{"compound": "Mn at the Σ5 (001) twist grain boundary in fcc Rh", "system": "substituting on the most compressed Rh site, one solute atom per 0.72 nm²", "method": "r2SCAN", "remark": "this method missed its lab check", "segregation energy ΔE_seg from a bulk Rh substitutional site (negative if bound) [eV]": -0.04}